DFT results

Crystal; Symmetry; System; Theory; Remark; Result
initially bare NiAl(110), after adsorbing 8.7 Cl per nm²; -; 0.92 nm² cell; RPBE//r2SCAN+rVV10; r2SCAN+rVV10 missed its lab check on level shifts; "vacuum level relative to the Fermi level 4.66 eV; work function change relative to the unmodified surface 0.04 eV"
bare Ru(0001) surface; -; inhibitor layer of acetylacetone (enol) (bound by Hacac → C5H7O2* + ½ H2), 1.57 nm² cell, 0.6 molecules per nm²; r2SCAN+rVV10; -; electronic work function (eWF) 4.50 eV
N(CH3)2* adlayer on β-Mo2N(001) (Mo/N termination); -; 1.08 nm² cell; rev-vdW-DF2; "at best metastable in rev-vdW-DF2; a forced packing, past saturation"; "work function at an adsorbate density of 7.4 nm⁻² 3.19 eV; mean net charge per adsorbate from Bader analysis, coverage 7.4 per nm² -0.43 e"
Rh; Fm-3m; free-standing 1.06 nm diameter [111] nanowire, 42 atoms per repeat; PBEsol on rescaled r2SCAN geometries; this method missed its lab check on elements' work functions; workfunction ϕ 4.73 eV
pseudomorphic Ti on Re(0001); -; 1 monolayer; r2SCAN+rVV10; -; "vacuum level relative to the Fermi level 4.40 eV; min. distance, first deposited layer to substrate rhenium atoms 2.63 Å; mean Bader charge per first-layer atom 0.47 e; top-layer spin magnetic moment per atom (Hirshfeld, absolute value) 0.78 μB; d-band center of the top layer relative to the Fermi level 1.32 eV"
Mo(100) slab, initially bare, with N surface coverage of 2.5 atoms per square nanometre; -; 0.79 nm² cell; RPBE//r2SCAN+rVV10; "r2SCAN+rVV10 missed its lab check on level shifts; r2SCAN+rVV10's magnetism here may be an artefact"; "vacuum level relative to the Fermi level 3.62 eV; work function change relative to the unmodified surface -0.29 eV"
an adlayer of atomic Ta on Si-terminated TaSi2(10-12); -; 1.53 nm² cell; rev-vdW-DF2; "at best metastable in rev-vdW-DF2; lies above a mixture of thinner and denser layers in rev-vdW-DF2; may be far too high, as forms that rebuild the surface were set aside"; "work function at an adsorbate density of 7.9 nm⁻² 4.01 eV; mean net charge per adsorbate from Bader analysis, coverage 7.9 per nm² 0.33 e"
Cu; Fm-3m, #225; free-standing 0.21 nm thick (111) film, 1 atomic layer; PBEsol on rescaled r2SCAN geometries; this method missed its lab check on elements' work functions; workfunction ϕ 4.98 eV
WC; P-6m2; free-standing 1.33 nm diameter [0001] nanowire, 38 atoms per repeat, as W19C19; PBEsol on rescaled r2SCAN geometries; "this method missed its lab check on elements' work functions; partly reconstructed from the ideal cut"; workfunction ϕ 5.01 eV
CuAl2; I4/mcm; free-standing 0.99 nm thick (110) film, 9 atomic layers, both faces Al-terminated and cut 1.35 Å above the next Al layer, with 4.9 H atoms/nm² adsorbed in an ordered layer on the top face; RPBE on rescaled r2SCAN geometries; this method missed its lab check on elements' work functions; electron work function W, mean of the top and bottom sides 4.24 eV
pseudomorphic Ir/Al(111); -; 2 monolayers; r2SCAN+rVV10; -; "vacuum level relative to the Fermi level 5.85 eV; min. distance, first deposited layer to substrate aluminum atoms 2.55 Å; top-layer spin magnetic moment per atom (Hirshfeld, absolute value) 0.27 μB; d-band center of the top layer relative to the Fermi level -2.05 eV"
TiN; Fm-3m, #225; free-standing 0.59 nm diameter [100] nanowire, 12 atoms per repeat, as Ti6N6; PBEsol on rescaled r2SCAN geometries; this method missed its lab check on elements' work functions; workfunction ϕ 2.74 eV
layer of adsorbed NO on aluminum-terminated RuAl (100); -; 1.07 nm² cell; rev-vdW-DF2; "the surface itself rearranges; at best metastable in rev-vdW-DF2; the program warned about an electronic state"; "work function at an adsorbate density of 12.1 nm⁻² 5.50 eV; mean net charge per adsorbate from Bader analysis, coverage 12.1 per nm² -1.81 e"
Si-terminated (021) surface of C49-TiSi2 (indexed with a < c < b) with a layer of adsorbed Ti atoms; -; 1.36 nm² cell; rev-vdW-DF2; the surface itself rearranges; "work function at an adsorbate density of 5.2 nm⁻² 3.54 eV; mean net charge per adsorbate from Bader analysis, coverage 5.2 per nm² 0.87 e"
coherently strained Re film on clean Ta-terminated θ-TaN(0001); -; 2 monolayers; r2SCAN+rVV10; the slab's magnetism may be an artefact; "vacuum level relative to the Fermi level 4.91 eV; min. distance, first deposited layer to substrate tantalum atoms 2.73 Å; mean Bader charge per first-layer atom -0.26 e; top-layer spin magnetic moment per atom (Hirshfeld, absolute value) 0.00 μB; d-band center of the top layer relative to the Fermi level -0.44 eV"
pseudomorphic Cu/Rh(111); -; 1 monolayer; r2SCAN+rVV10; the slab's magnetism may be an artefact; "vacuum level relative to the Fermi level 4.81 eV; min. distance, first deposited layer to substrate rhodium atoms 2.59 Å; mean Bader charge per first-layer atom 0.06 e; top-layer spin magnetic moment per atom (Hirshfeld, absolute value) 0.00 μB; d-band center of the top layer relative to the Fermi level -2.18 eV"
TaP; I41md; free-standing 0.78 nm diameter [100] nanowire, 10 atoms per repeat, as Ta5P5; PBEsol on rescaled r2SCAN geometries; this method missed its lab check on elements' work functions; workfunction ϕ 4.28 eV
Nb; Im-3m; free-standing 1.24 nm diameter [111] nanowire, 19 atoms per repeat; PBEsol on rescaled r2SCAN geometries; this method missed its lab check on elements' work functions; workfunction ϕ 4.17 eV
F-adsorbed cubic TaN(100) (θ = 5.2 F/nm², initially adsorbate-free surface); -; 0.77 nm² cell; RPBE//r2SCAN+rVV10; "r2SCAN+rVV10's magnetism here may be an artefact; the starting surface has a lower form"; "vacuum level relative to the Fermi level 5.22 eV; work function change relative to the unmodified surface 2.28 eV"
pseudomorphic Pd on Al(100); -; 2 monolayers; r2SCAN+rVV10; -; "vacuum level relative to the Fermi level 5.13 eV; min. distance, first deposited layer to substrate aluminum atoms 2.53 Å; top-layer spin magnetic moment per atom (Hirshfeld, absolute value) 0.00 μB; d-band center of the top layer relative to the Fermi level -1.54 eV"
pseudomorphic Mo on clean MgO(100); -; 3 monolayers; r2SCAN+rVV10; -; "vacuum level relative to the Fermi level 4.20 eV; min. distance, first deposited layer to substrate oxygen atoms 2.26 Å; mean Bader charge per first-layer atom -0.07 e; top-layer spin magnetic moment per atom (Hirshfeld, absolute value) 0.27 μB; d-band center of the top layer relative to the Fermi level -0.20 eV"
layer of C adatoms on the Si-terminated TiSi(210) surface (b < c < a setting); -; 0.97 nm² cell; rev-vdW-DF2; -; "work function at an adsorbate density of 1.0 nm⁻² 4.44 eV; mean net charge per adsorbate from Bader analysis, coverage 1.0 per nm² -2.16 e"
Au; Fm-3m; free-standing 0.87 nm diameter [100] nanowire, 14 atoms per repeat; r²SCAN; "this method missed its lab check on elements' work functions; partly reconstructed from the ideal cut"; workfunction ϕ 5.28 eV
adlayer of tmeda on Ni(111); -; 1.32 nm² cell, tmeda: tetramethylethylenediamine; rev-vdW-DF2; -; "work function at an adsorbate density of 0.8 nm⁻² 3.81 eV; mean net charge per adsorbate from Bader analysis, coverage 0.8 per nm² 0.13 e; work function at an adsorbate density of 1.5 nm⁻² 3.33 eV; mean net charge per adsorbate from Bader analysis, coverage 1.5 per nm² 0.07 e; work function at an adsorbate density of 2.3 nm⁻² 2.92 eV; mean net charge per adsorbate from Bader analysis, coverage 2.3 per nm² 0.02 e"